TiCrAlC (P63mc)
functional: DFT-PBEsol
density of states within about 0.4 eV of the Fermi level: 0.543 states/eV per atom

InBNP (No. 38)
functional: r2SCAN+rVV10
density of states within about 0.4 eV of the Fermi level: 0.204 states/eV per atom

Au2In3Al (Cmmm)
functional: DFT-PBEsol
remark: doubtful
density of states within about 0.4 eV of the Fermi level: 0.299 states/eV per atom

SnZnS₂ (No. 123)
functional: DFT-PBE
density of states within about 0.4 eV of the Fermi level: 0.314 states/eV per atom

PdS2 (Pbca), +2% biaxial strain in the (001) plane, other dimensions held
functional: PBE+D3(BJ)
density of states within about 0.4 eV of the Fermi level: 0.233 states/eV per atom
mean in-plane stress, positive in tension: 4.467 GPa

Hf₃Zr₄C₂N₅ (No. 107), (001) in-plane biaxial strain of -0.8%
functional: DFT-PBEsol
density of states within about 0.4 eV of the Fermi level: 0.262 states/eV per atom
energy relative to the unstrained cell: 3.194 meV/atom
mean in-plane stress, positive in tension: -5.353 GPa

ordered Ta₀.₅Nb₀.₅C (No. 74)
functional: DFT (LDA)
density of states within about 0.4 eV of the Fermi level: 0.333 states/eV per atom
energy relative to the P4/mmm order: -0.492 meV/atom

AlB₂N₃ (No. 156), pressure: 2 GPa
functional: rev-vdW-DF2
remark: doubtful
density of states within about 0.4 eV of the Fermi level: 0.287 states/eV per atom

MoSb₂ (No. 58), keeping the CrSb₂ lattice
functional: optB86b-vdW
density of states within about 0.4 eV of the Fermi level: 0.792 states/eV per atom

VGe2Sb (P3m1), at 2 GPa
functional: r2SCAN+rVV10
density of states within about 0.4 eV of the Fermi level: 0.583 states/eV per atom

Hf₂ZrNbO₈ (No. 25), -1.5% axial strain in the [100] direction
functional: AM05
remark: doubtful
density of states within about 0.4 eV of the Fermi level: 0.258 states/eV per atom

CoPdNi₂Si₈ (No. 8), pressure: 1.5 GPa
functional: DFT-PBEsol
density of states within about 0.4 eV of the Fermi level: 0.216 states/eV per atom

CoZn₄O₅ (No. 156)
functional: PBE+U
density of states within about 0.4 eV of the Fermi level: 0.320 states/eV per atom

Fe (I4/mmm)
functional: DFT (LDA)
remark: doubtful
density of states within about 0.4 eV of the Fermi level: 1.582 states/eV per atom
largest spin moment on one atom: 0.000 μB
measured: Fe (γ (fcc), Fm-3m): ordered moment = 0.7 μB (for Fe, approximate, metastable γ-Fe at low temperature)

Zr2TiTaSi8 (P2), +2.25% shear strain between [100] and [010]
functional: DFT-PBEsol
density of states within about 0.4 eV of the Fermi level: 0.260 states/eV per atom
energy relative to the unstrained cell: 2.130 meV/atom
shear stress: 2.013 GPa

ZrTa₂N₃ (No. 12), pressure: 5 GPa
functional: DFT-PBE
density of states within about 0.4 eV of the Fermi level: 0.382 states/eV per atom